Compound & Space group & System & Theory & Remark & Result \\
\hline
MnSe8Ti4 & I-4m2 & neutral titanium vacancy (V_Ti), 26-atom simulation cell & r²SCAN & - & density of electronic states g(E) within roughly 0.4 eV on either side of the Fermi level 0.213 states/eV per atom; spin polarization around the Fermi energy 42.52 %; net spin magnetisation per cell 9.993 μ_B; largest local magnetic moment (spin contribution) 4.279 μ_B \\
Al6CoRh2Ru3 & Cmmm & platinum replacing cobalt (Pt_Co), 1-in-4 replacement & PBEsol & doubtful: it relaxed to a cell whose proportions differ from the given one's by over 8% & density of electronic states g(E) within roughly 0.4 eV on either side of the Fermi level 0.469 states/eV per atom \\